Computed values

At the Meep, on r2SCAN with the gap of HSE06 level, monoclinic Be2GeSiN4 (space group Pc) shows an extinction ratio of the wire-grid polariser at a wavelength of 193 nm of 3.1 dB and a WGP transmission T (λ = 193 nm) of 75 %.